Calculated properties

Crystal  Symmetry  System  Method  Result  experimental value
NiPt2B  Pnma  -  r²SCAN  heat of formation -0.21 eV per atom  -
FrLaF4  Pnma  -  r²SCAN  B_0 56 GPa  -
rh-indium sesquioxide  -  -  r²SCAN  crystallographic density D_x 7.23 g/cm^3; energy above the lowest-energy combination of other phases 21 meV per atom; crystal binding energy relative to isolated atoms 4.49 eV per atom  density 7.31 g/cm³ (rhombohedral); In2O3 (Ia-3): cohesive energy 4.46 eV per atom (heats of formation)
AgCu5Ge5BO18  P1  -  r²SCAN+U  volume per atom 16.4 Å³ per atom  -
CdZn2O3  Cmc21  zinc-site lithium  r²SCAN+rVV10, against HSE06's band edges  acceptor CTL w.r.t. VBM 0.19 eV; energy separation between the deepest defect level and the nearest band edge 0.19 eV  -
Cs2HgTe  Fm-3m  -  r²SCAN+rVV10  rigidity modulus 7 GPa; Young's modulus E 19 GPa  -
NaNi2Ge2  I-42m  (213) surface, no spin  r²SCAN  specific surface energy 0.93 J m-2  -
Ru2AlB2  Cmmm  -  r²SCAN  magnetization M 0.00 μ_B/atom  -
Tl4Sr3O5  C2/m  -  r²SCAN  crystallographic density D_x 7.69 g/cm^3; energy above the lowest-energy combination of other phases 28 meV per atom; crystal binding energy relative to isolated atoms 4.15 eV per atom  -
K7La5H2O10  C2/m  gap: HSE06, wavelength: 589, thickness: 500  an independent-particle absorption spectrum (r²SCAN, shifted to HSE06's gap)  computed offset of the absorption edge above E_g 0.00 eV; RI at 589 nm 1.84; birefringence (λ = 589 nm) 0.084  -
Li4Sc3Zr7Ir8Cu3Sn6Sb4  Pm  -  r²SCAN  heat of formation -0.82 eV per atom  -
SrPtSiO5  C2/c  -  r²SCAN  heat of formation -2.20 eV per atom  -
ZnNb4S8 (0001) surface  P63/mmc  -  the study of adsorption in HSE06+D4 (starting from r²SCAN's structures)  adsorption energy ΔE_H calculated with HSE06+D4 -0.42 eV  -
hexaindium heptasulfide  P21/m  -  HSE06  magnetization M 0.00 μ_B/atom  -
GeAs2O7  P21  -  r²SCAN  crystallographic density D_x 4.22 g/cm^3; energy above the lowest-energy combination of other phases 15 meV per atom; crystal binding energy relative to isolated atoms 4.30 eV per atom  -
RbAgZrTeSe2  Cmcm  -  r²SCAN+rVV10  volume per atom 28.6 Å³ per atom  -
ZnAlReO3N  P-4m2  -  r²SCAN  volume per atom 10.2 Å³ per atom  -
Ga2AlP3  P3m1  interstitial H  r²SCAN  single-atom hydrogen binding energy in the host -2.04 eV; relaxation volume Ω_rel of an interstitial hydrogen atom 10.1 Å^3  -
Ba8SnO6  Amm2  -  HSE06  computed lowest direct bandgap 0.12 eV  -
bismuth indate  R3c  -  r²SCAN  rigidity modulus 32 GPa; Young's modulus E 85 GPa  -
In6As2Se5S  Pm  -  r²SCAN+rVV10  crystallographic density D_x 5.43 g/cm^3; energy above the lowest-energy combination of other phases 50 meV per atom; crystal binding energy relative to isolated atoms 3.30 eV per atom; total DOS at the Fermi energy 0.03 per eV per atom  -
CdAl2Te4  Pmn21  carriers: holes  HSE06 with spin-orbit coupling where it matters, at 300 K  valence-band DOS effective mass m_d* from HSE06 0.52 m_0  -
Na2Lu4Si8PN17  Cm  -  r²SCAN  volume per atom 11.7 Å³ per atom  -
KNaSi2  I41/acd  -  r²SCAN  volume per atom 26.5 Å³ per atom  -